First-principles data

Cu14Zn9Si3 in R3m
functional: r²SCAN
mean ε2 of the transitions between bands from 800 to 2500 nm: 58.6
mean absorption of a small sphere in water from 700 to 1350 nm: 3.0 μm² per μm³
mean absorption of a small sphere in water from 400 to 700 nm: 11.4 μm² per μm³

MgAl2 in P4/nmm
functional: r2SCAN+rVV10
mean ε2 of the transitions between bands from 800 to 2500 nm: 59.9
mean absorption of a small sphere in water from 700 to 1350 nm: 1.2 μm² per μm³
mean absorption of a small sphere in water from 400 to 700 nm: 3.1 μm² per μm³

CaHf3S6 in I41/amd
functional: r2SCAN+rVV10
mean ε2 of the transitions between bands from 800 to 2500 nm: 5.0
mean absorption of a small sphere in water from 700 to 1350 nm: 20.7 μm² per μm³
mean absorption of a small sphere in water from 400 to 700 nm: 6.2 μm² per μm³

ZnHf2S4 in P-3m1
functional: r²SCAN
mean ε2 of the transitions between bands from 800 to 2500 nm: 8.1
mean absorption of a small sphere in water from 700 to 1350 nm: 21.0 μm² per μm³
mean absorption of a small sphere in water from 400 to 700 nm: 9.7 μm² per μm³

rhombohedral LuTiN$_2$ in R$\bar{3}$m
functional: r²SCAN
mean ε2 of the transitions between bands from 800 to 2500 nm: 6.1
mean absorption of a small sphere in water from 700 to 1350 nm: 20.1 μm² per μm³
mean absorption of a small sphere in water from 400 to 700 nm: 18.5 μm² per μm³

orthorhombic VRu$_2$Rh$_8$Ir in Pmm2
functional: r²SCAN
mean ε2 of the transitions between bands from 800 to 2500 nm: 102.2
mean absorption of a small sphere in water from 700 to 1350 nm: 1.9 μm² per μm³
mean absorption of a small sphere in water from 400 to 700 nm: 6.4 μm² per μm³

tetragonal IrPdPt in P4/nmm
functional: r2SCAN+rVV10
mean ε2 of the transitions between bands from 800 to 2500 nm: 102.1
mean absorption of a small sphere in water from 700 to 1350 nm: 1.5 μm² per μm³
mean absorption of a small sphere in water from 400 to 700 nm: 9.1 μm² per μm³

cubic Cu$_9$Al$_3$Si in P$\bar{4}$3m
functional: r²SCAN
mean ε2 of the transitions between bands from 800 to 2500 nm: 55.5
mean absorption of a small sphere in water from 700 to 1350 nm: 3.1 μm² per μm³
mean absorption of a small sphere in water from 400 to 700 nm: 13.3 μm² per μm³